Calculated properties

[r²SCAN] intermetallic ScMgRhPd (F-43m): states at the Fermi level = 0.46 per eV per atom